Calculated properties

Crystal	Space group	Case	Theory	Remark	Residual (zero-temperature) resistivity [μΩ cm]	Residual electrical resistivity normalized by defect concentration [μΩ cm per % of sites]
TiN	Fm-3m	randomly placed S atoms on N sites, 12.0 per 100 lattice sites, or 24% of the N sites, atoms at rest, averaged over directions	LDA + Kubo-Greenwood on PBEsol geometries	-	88.5	7.4
zirconium mononitride	Fm-3m, cubic	random substitution of zirconium by molybdenum, 2.9 per 100 lattice sites, or 6% of the Zr sites, atoms at rest, averaged over directions	PBEsol + Kubo-Greenwood	-	25.6	8.9
IrAl	Pm-3m, cubic	random substitution of iridium by fluorine, 11.8 per 100 lattice sites, or 24% of the Ir sites, atoms at rest, averaged over directions	PBEsol + Kubo-Greenwood	spin-orbit coupling, which is left out, would probably raise it; the lattice partly rebuilt itself on relaxing; not fully relaxed	178	15
Ir	Fm-3m	randomly placed Ti atoms on Ir sites, 2.9 per 100 lattice sites, atoms at rest, averaged over directions	r2SCAN + Kubo-Greenwood on PBEsol geometries	spin-orbit coupling, which is left out, would probably raise it	8.8	3.1